Calculated properties

When neutral hydrogen at an interstitial site in orthorhombic Sc5Ge3 (Fmmm) (germanium-rich, 32 atoms/cell) is calculated with HSE06 (remark: doubtful: it includes the strain energy of another functional's geometry), the formation enthalpy is -1.02 eV.
We ran LDA on neutral antisite aluminum on the gallium sublattice (4-fold site) in tetragonal Ca2InGa3Al4 (P-4m2) (40-atom supercell, elemental reference states) (remark: doubtful: it includes the strain energy of another functional's geometry) and found that its formation enthalpy is 0.18 eV.
We ran LDA on a neutral vacancy on the tellurium sublattice in tetragonal CuGa2Te4 (P-42m) (28-atom supercell, elemental reference states) (remark: doubtful: it includes the strain energy of another functional's geometry) and found that its formation enthalpy is 1.63 eV.
We ran PBEsol on neutral antisite strontium on the yttrium sublattice (site 1 of 3) in tetragonal SrY3Zn4 (P4/mmm) (32-atom supercell, elemental reference states) and found that its formation enthalpy is 0.56 eV.